Computed values

With HSE06, we obtain for the (001) surface of SScSe in C2/m (slab thickness = 10.1 Å) a calculated minimum direct band gap of 2.067 eV. Calculations on scandium indium aluminum nitride (Sc3InAl2N6) in C2/m with r²SCAN yield a lattice parameter along the a axis of 13.46 Å, a b-axis lattice constant of 3.124 Å and a lattice constant c of 6.200 Å. With PBEsol+DMFT, we obtain for the (001) surface of strontium copper oxide (SrCuO4) in P-1 (slab thickness = 18.4 Å) a calculated Eg of 0.00 eV. Calculations on VNi4Ga in P-1 with HSE06 yield a density of electronic states g(E) within roughly 0.4 eV on either side of the Fermi level of 0.497 states/eV per atom. Calculations on the neutral H_i defect in Hf3S7TeZr in Pm (24-site supercell) with r²SCAN yield a density of electronic states g(E) within roughly 0.4 eV on either side of the Fermi level of 0.226 states/eV per atom. Calculations on niobium germanide (Nb5Ge) in Cmmm with r²SCAN yield a volume of 17.4 Å^3/atom. With r²SCAN, we obtain for the C_N defect (site 5 of 5) in Al2AsGa4N5 in P3m1 (site fraction 1/15) a lattice parameter along the a axis of 3.267 Å, a lattice constant c of 16.48 Å, an average distance from the dopant site to its 4 nearest neighbors of 1.950 Å and a per-atom volume change ΔV/V0 of -0.082 %. With HISS, we obtain for a (100) film of NiS2 (about 9 Å thick, with Te for the outermost S) a density of electronic states g(E) within roughly 0.2 eV on either side of the Fermi level of 0.495 states/eV per atom. Calculations on Br2CdCl2KRb in Cmcm with HSEsol yield a calculated Eg of 3.93 eV. Calculations on the neutral V_Ti defect (site 1 of 2) in titanium niobium nitride (TiNbN2) in P2/m (24-atom supercell, elemental reference states) with PET-MAD-S 1.6 (machine-learned potential) yield a formation enthalpy of 2.02 eV. Calculations on the Pb_In defect (site 3 of 3) in Ca-In-Sn compound Ca2In8Sn in Cmmm (site fraction 1/24) with LDA (remark: doubtful: it includes the strain energy of another functional's geometry) yield a substitution energy of 0.10 eV. With HSE06, we obtain for the (311) surface of iron germanide (Fe3Ge) in Pm-3m (slab thickness = 4.3 Å) (remark: doubtful: the cells may differ in a second way, such as a distortion that only some of them made, so their differences needn't come from the stated change) an electron work function of 4.37 eV.